Simulation summary

## MgO (space group Fm-3m), at 3 GPa
GW (G0W0@PBE) results
calculated minimum direct band gap: 7.562 eV
lab value: MgO (rock-salt, Fm-3m) at ambient pressure: band gap 8.0 eV (approximate value)

## Bi2Sc4SeTe8 (space group Cm, monoclinic)
r2SCAN+D3(BJ) results
calculated minimum direct band gap: 0.906 eV